Crystal; Symmetry; System; Theory; Result; experimental value
Y₂O₂S; C2/c; same cell size and shape as Bi₂O₂S; r2SCAN meta-GGA; static k value 34.2; unstrained Y2O2S (P-3m1): static permittivity = 18 (approximate value)
HfTi₃Ga₂N₂; P3m1; -; SevenNet-0 (machine-learned potential); "polycrystalline shear modulus in the Voigt-Reuss-Hill approximation 53.29 GPa; Hill Young's modulus EH 143.2 GPa; elastic modulus C11 230.6 GPa; elastic modulus C12 116.8 GPa; elastic modulus C13 115.9 GPa; elastic modulus C33 216.2 GPa"; -
Fe₂Co₂Al; R-3m; -; PET-OMat-S (machine-learned potential); "elastic modulus C44 75.64 GPa; VRH Poisson's ratio 0.280; longitudinal sound speed in the polycrystalline material 6.185 km/s; transverse elastic wave velocity in the polycrystal 3.419 km/s; θD from the mean sound velocity 500.4 K"; -
TaNbPt₂Pd₈; C2/m; uniaxial [100] strain of +3%; r2SCAN meta-GGA; volume per atom 15.4 A^3/atom; -